CdHg3Te4 (#160), at 0.5 GPa
functional: HSE
volume: 35 Å³/atom